Calculated properties

With r2SCAN, we obtain for tetragonal ZrGe2O6 (#136) a density ρ of 5.85 g/cc, an energy relative to competing phases of 124 meV/atom and an energy of cohesion of 5.74 eV atom⁻¹. With r²SCAN+U, we obtain for rhombohedral ZnFe(CO3)2 (#148) a largest atom-resolved magnetic moment of 3.51 μ_B, a volume magnetization μ_0M of 0.00 T and a FM stabilisation energy against the most favourable competing order of -1 meV per magnetic atom.